Simulation summary

Ni2Pd3AuZn6 [I4mm] | SevenNet-0 (machine-learned potential) (remark: doubtful: it relaxed to a cell whose proportions differ from the given one's by over 8%) | formation energy -0.41 eV/atom
orthorhombic Ge₅Sn [Cmc2₁, No. 36] | PBEsol | formation energy 0.03 eV/atom
LaSc2Ga2 [I4/mmm] | HSE06 (remark: doubtful: it includes the strain energy of another functional's geometry) | formation energy -0.59 eV/atom
triclinic ordered Ta₀.₅Nb₀.₅SnS₂Se₂ [P-1, No. 2] | PET-OMat-S (machine-learned potential) (remark: doubtful: it includes the strain energy of another functional's geometry) | formation energy -0.59 eV/atom
triclinic CoF₈Mg₂Zn [P-1, No. 2] | LDA (remark: doubtful: it includes the strain energy of another functional's geometry) | formation energy -2.92 eV/atom
La2ScAg [P4mm] | PET-OMAD-S (machine-learned potential) | formation energy -0.16 eV/atom
rhombohedral ordered Cd₀.₈Hg₀.₂S₀.₆Se₀.₄ [R3m, No. 160] | PBEsol | formation energy -0.50 eV/atom
orthorhombic AsGa₃NSb [Imm2, No. 44] | r2SCAN | formation energy -0.06 eV/atom
orthorhombic AlHf₃P [Cmcm, No. 63] | HSE06 | formation energy -0.73 eV/atom
TaRh3 [P63/mmc] | MACE-MPA-0 (machine-learned potential) | formation energy -0.57 eV/atom
MgCdTeS [Cm] | HSE06 (remark: doubtful: it includes the strain energy of another functional's geometry) | formation energy -0.93 eV/atom
orthorhombic In₄IrLa [Pmma, No. 51] | vdW-DF-C09 (remark: doubtful: it includes the strain energy of another functional's geometry) | formation energy -0.39 eV/atom
monoclinic C₃NZr₆ [C2, No. 5] | LDA (remark: doubtful: it includes the strain energy of another functional's geometry) | formation energy -1.09 eV/atom
orthorhombic CuLi₅ [Amm2, No. 38] | r2SCAN | formation energy 0.05 eV/atom
tetragonal IrSn₄ [P4/nbm, No. 125] | HSE06 (remark: doubtful: it includes the strain energy of another functional's geometry) | formation energy -0.21 eV/atom
Pd3Al [P4/mbm] | r2SCAN (remark: doubtful: it includes the strain energy of another functional's geometry) | formation energy -0.64 eV/atom
orthorhombic AsBiCa₂Cd [Cmc2₁, No. 36] | vdW-DF3-opt1 (remark: doubtful: it includes the strain energy of another functional's geometry) | formation energy -0.84 eV/atom
roterbärite (BiCuPdSe₃) | r2SCAN+D3(BJ)-ATM+SOC (remark: doubtful: it includes the strain energy of another functional's geometry) | formation energy -0.32 eV/atom
AgInSn3 [C2/m] | OFR2 (remark: doubtful: it includes the strain energy of another functional's geometry) | formation energy 0.11 eV/atom
tetragonal CaPd₁₂Sn₃ [P4/mmm, No. 123] | r2SCAN+SOC | formation energy -0.50 eV/atom
monoclinic F₆InRh [C2/m, No. 12] | rVV10 | formation energy -2.06 eV/atom
monoclinic Bi₂CaMn₂ [P2₁/m, No. 11] | PBEsol (remark: not the ground state) | formation energy -0.02 eV/atom
cubic CaIrP [P2₁3, No. 198] | vdW-DF3-opt2 (remark: doubtful: it includes the strain energy of another functional's geometry) | formation energy -1.00 eV/atom
tetragonal AlMn₂Mo [P4/mmm, No. 123] | PET-OMat-S (machine-learned potential) | formation energy -0.17 eV/atom
monoclinic Ga₅Ti₅Zn₂ [C2/m, No. 12] | AM05 (remark: doubtful: it includes the strain energy of another functional's geometry) | formation energy -0.41 eV/atom
orthorhombic In₂NiSc₂Sn₄ [Cmmm, No. 65] | r2SCAN+rVV10 (remark: doubtful: it includes the strain energy of another functional's geometry) | formation energy -0.42 eV/atom
tetragonal ordered Ta₀.₅Nb₀.₅S₂ [I4₁md, No. 109] | r2SCAN | formation energy -1.08 eV/atom
In2GaV3C3Ge3, sheet | MACE-MPA-0 (machine-learned potential) | formation energy 0.33 eV/atom
tetragonal AlInLaPd₄ [I-4m2, No. 119] | LDA (remark: doubtful: it includes the strain energy of another functional's geometry) | formation energy -0.74 eV/atom
monoclinic BeSb₂ [C2/c, No. 15] | MACE-MPA-0 (machine-learned potential) | formation energy 0.07 eV/atom
rhombohedral Co₃IrTi₂ [R-3m, No. 166] | PBEsol | formation energy -0.41 eV/atom
monoclinic BiSb₄Sc₃Se₆Te₆ [Pm, No. 6] | r2SCAN+D3(BJ) | formation energy -0.79 eV/atom